DFT results

## amorphous HfO2 with 6.7 OH per nm², surface Hf atom (bonded to 6 O, and to N of the adsorbate; 1.4 Å below the adsorbate-free surface's top heavy atom) beside intact adsorbed Sn(NMe2)4, coverage 0.84 per nm²
PBEsol ΔSCF on r²SCAN+rVV10 geometries results
remark: its lab check passed, but had no case like this; one small patch, and a learned potential made the glass; its calibration, in a metal, may not carry over; at best metastable, as a reacted form is lower; a bond of the surface opens; less sure for a transition metal in a compound
Hf 4f7/2 XPS binding energy referred to the vacuum level of the surface before adsorption and calibrated to a single measured peak: 20.67 eV

## a-InGaZnO4 (low density, 5.24 g/cc), O atom (bonded to 3 Ga; to 2 Ga without the defect; 3.89 Å from the defect) at an O vacancy holding one H (charge -1; as H on metal; the missing O was bonded to 1 In, 1 Ga and 1 Zn; nearest metals Ga at 1.8 Å, Zn at 2.1 Å, In at 2.3 Å, Zn at 2.9 Å and Zn at 3.2 Å)
DFT-r2SCAN results
remark: such values missed their lab check; a learned potential made the glass; it may ionize in a larger cell; metals trap two of the electrons, and in HSE06 such forms are almost never as stable as charge +1
¹⁷O quadrupolar coupling constant C_Q: 3.16 MHz
EFG asymmetry parameter η: 0.60

## Si(111), with one OH on each top Si atom, etch step (*Si)3Si(OH) + HF(g) → (*Si)3SiF + H2O(g) (HF replacing OH), 1.15 nm² surface cell
ωB97M-V//r²SCAN+rVV10 results
remark: not checked against measurements
adsorption energy of the reactant in the initial state, negative when bound: -0.69 eV
energy change of reaction, separated reactants to products after desorption: -0.29 eV
energy of the adsorbed products relative to the separated reactants, before desorption: -0.60 eV
desorption energy of the gaseous reaction product: 0.31 eV

## amorphous oxide with a metal composition of In:Ga:Zn = 2:2:1, O atom (bonded to 3 In and 1 Ga; 3.66 Å from the defect) at interstitial H (charge +1; as a hydroxyl; nearest metals In at 2.6 Å, Ga at 2.6 Å, In at 2.7 Å, Ga at 2.7 Å and Ga at 3.0 Å)
LAK on r²SCAN geometries results
remark: such values missed their lab check; a learned potential made the glass
¹⁷O quadrupolar coupling constant C_Q: 3.30 MHz